First-principles data

crystal	space group	method	result
CrGePO	P4/nmm, no. 129	r²SCAN	electrons per atom (filled shells, Cr 3d) 4.4; band centre from the Fermi level (filled shells, Cr 3d) -2.19 eV; electrons per atom (filled shells, Ge 4s) 1.5; band centre from the Fermi level (filled shells, Ge 4s) -8.77 eV; electrons per atom (filled shells, Ge 4p) 1.8; band centre from the Fermi level (filled shells, Ge 4p) -4.44 eV
LiLa₄Cd₃	I4/mmm, no. 139	r²SCAN	electrons per atom (filled shells, La 5d) 2.5; band centre from the Fermi level (filled shells, La 5d) -1.19 eV; electrons per atom (filled shells, La 4f) 0.1; band centre from the Fermi level (filled shells, La 4f) -0.76 eV; electrons per atom (filled shells, Cd 4d) 9.9; band centre from the Fermi level (filled shells, Cd 4d) -8.83 eV
Fr₂UTe₄	I4/mmm, no. 139	r²SCAN+rVV10	electrons per atom (filled shells, U 6d) 2.9; electrons per atom (filled shells, U 5f) 2.9; band centre from the Fermi level (filled shells, U 5f) -1.04 eV; electrons per atom (filled shells, Te 5s) 1.7; band centre from the Fermi level (filled shells, Te 5s) -10.27 eV; electrons per atom (filled shells, Te 5p) 4.4
C₁₄H₁₂Fe₂N₂O₆	P2₁/c, no. 14	r²SCAN+rVV10	electrons per atom (filled shells, C 2p) 2.6; band centre from the valence band top (filled shells, C 2p) -5.17 eV; electrons per atom (filled shells, O 2p) 4.4; band centre from the valence band top (filled shells, O 2p) -6.21 eV
Mn3B	I-4	r²SCAN	electrons per atom (filled shells, Mn 3d) 5.8; band centre from the Fermi level (filled shells, Mn 3d) -2.68 eV; electrons per atom (filled shells, B 2p) 2.9; band centre from the Fermi level (filled shells, B 2p) -4.03 eV
SbO₂F	C2/c, no. 15	r²SCAN	electrons per atom (filled shells, Sb 5s) 0.7; band centre from the valence band top (filled shells, Sb 5s) -8.30 eV; electrons per atom (filled shells, Sb 5p) 1.0; band centre from the valence band top (filled shells, Sb 5p) -5.00 eV; electrons per atom (filled shells, O 2p) 5.0; band centre from the valence band top (filled shells, O 2p) -1.87 eV
Sc6Au5In	Immm	r²SCAN	electrons per atom (filled shells, Sc 3d) 1.8; band centre from the Fermi level (filled shells, Sc 3d) -2.35 eV; electrons per atom (filled shells, Au 5d) 9.6; band centre from the Fermi level (filled shells, Au 5d) -5.22 eV; electrons per atom (filled shells, In 5s) 1.3; band centre from the Fermi level (filled shells, In 5s) -6.15 eV
Sc₅Nb	Cmmm, no. 65	r²SCAN	electrons per atom (filled shells, Sc 3d) 1.8; band centre from the Fermi level (filled shells, Sc 3d) -1.05 eV; electrons per atom (filled shells, Nb 4d) 4.6; band centre from the Fermi level (filled shells, Nb 4d) -1.15 eV
ScAuIn₂	I4/mmm, no. 139	r²SCAN	electrons per atom (filled shells, Sc 3d) 1.9; band centre from the Fermi level (filled shells, Sc 3d) -2.05 eV; electrons per atom (filled shells, Au 5d) 9.6; band centre from the Fermi level (filled shells, Au 5d) -5.13 eV; electrons per atom (filled shells, In 5s) 1.2; band centre from the Fermi level (filled shells, In 5s) -5.79 eV
NaNdO₂	I4₁/amd, no. 141	r²SCAN	electrons per atom (filled shells, Nd 5d) 1.3; band centre from the valence band top (filled shells, Nd 5d) -1.79 eV; electrons per atom (filled shells, O 2p) 5.0; band centre from the valence band top (filled shells, O 2p) -1.22 eV
C3H4FeO5	Pc	r²SCAN+U+rVV10	electrons per atom (filled shells, O 2p) 4.6; band centre from the valence band top (filled shells, O 2p) -5.09 eV
alpha-NaOH	-	r²SCAN+rVV10	electrons per atom (filled shells, O 2p) 5.2; band centre from the valence band top (filled shells, O 2p) -1.66 eV; electrons per atom (filled shells, H 1s) 0.3; band centre from the valence band top (filled shells, H 1s) -4.71 eV
ordered Zr₀.₅Ti₂.₅Nb	Fmm2, no. 42	r²SCAN	electrons per atom (filled shells, Zr 4d) 3.3; band centre from the Fermi level (filled shells, Zr 4d) -1.53 eV; electrons per atom (filled shells, Ti 3d) 2.9; band centre from the Fermi level (filled shells, Ti 3d) -1.17 eV; electrons per atom (filled shells, Nb 4d) 4.5; band centre from the Fermi level (filled shells, Nb 4d) -1.53 eV
CaAg₁₀Al₂	Fmmm, no. 69	r²SCAN	electrons per atom (filled shells, Ag 4d) 9.8; band centre from the Fermi level (filled shells, Ag 4d) -5.06 eV; electrons per atom (filled shells, Al 3p) 2.8; band centre from the Fermi level (filled shells, Al 3p) -3.59 eV
C10H28Cl2N2O2S2	P-1	r²SCAN+rVV10	electrons per atom (filled shells, C 2p) 3.1; band centre from the valence band top (filled shells, C 2p) -4.91 eV; electrons per atom (filled shells, H 1s) 0.6; band centre from the valence band top (filled shells, H 1s) -5.49 eV; electrons per atom (filled shells, O 2p) 4.9; band centre from the valence band top (filled shells, O 2p) -2.82 eV
Cs4KI5	I4/mmm	r²SCAN+rVV10	electrons per atom (filled shells, Cs 5p) 6.0; band centre from the valence band top (filled shells, Cs 5p) -6.85 eV; electrons per atom (filled shells, K 3p) 6.0; band centre from the valence band top (filled shells, K 3p) -12.51 eV; electrons per atom (filled shells, I 5p) 5.8; band centre from the valence band top (filled shells, I 5p) -0.40 eV
MgZrAuIn	Pmmm, no. 47	r²SCAN	electrons per atom (filled shells, Zr 4d) 3.3; band centre from the Fermi level (filled shells, Zr 4d) -1.81 eV; electrons per atom (filled shells, Au 5d) 9.6; band centre from the Fermi level (filled shells, Au 5d) -4.84 eV; electrons per atom (filled shells, In 5s) 1.3; band centre from the Fermi level (filled shells, In 5s) -5.87 eV
LaY₂Ni₉	R3̄m, no. 166	r²SCAN	electrons per atom (filled shells, Ni 3d) 8.8; band centre from the Fermi level (filled shells, Ni 3d) -1.91 eV
VMoCrMn	F4̄3m, no. 216	r²SCAN	electrons per atom (filled shells, Mn 3d) 5.8; band centre from the Fermi level (filled shells, Mn 3d) -2.58 eV
Zr4SiC2P	P-6m2	r²SCAN	electrons per atom (filled shells, Zr 4d) 2.9; electrons per atom (filled shells, Si 3p) 2.8; band centre from the Fermi level (filled shells, Si 3p) -2.50 eV; electrons per atom (filled shells, C 2p) 3.3; band centre from the Fermi level (filled shells, C 2p) -3.06 eV; electrons per atom (filled shells, P 3p) 3.8
ordered CsHg₀.₅Zn₀.₅F₃	Fm3̄m, no. 225	r²SCAN	electrons per atom (filled shells, F 2p) 5.8; band centre from the valence band top (filled shells, F 2p) -2.31 eV
Hf3Ti3CoAs2	P-62m	r²SCAN	electrons per atom (filled shells, Hf 5d) 3.2; band centre from the Fermi level (filled shells, Hf 5d) -2.21 eV; electrons per atom (filled shells, Ti 3d) 2.9; band centre from the Fermi level (filled shells, Ti 3d) -1.51 eV; electrons per atom (filled shells, Co 3d) 7.8; band centre from the Fermi level (filled shells, Co 3d) -2.17 eV
Lu₂Ni₂Al	Immm, no. 71	r²SCAN	electrons per atom (filled shells, Al 3p) 2.5; band centre from the Fermi level (filled shells, Al 3p) -2.80 eV
C₃₂H₂₄Br₄N₈O₁₀Zn	P1̄, no. 2	r²SCAN+rVV10	electrons per atom (filled shells, N 2p) 3.4; band centre from the valence band top (filled shells, N 2p) -3.90 eV; electrons per atom (filled shells, H 1s) 0.6; band centre from the valence band top (filled shells, H 1s) -6.20 eV; electrons per atom (filled shells, Br 4p) 5.0; band centre from the valence band top (filled shells, Br 4p) -2.37 eV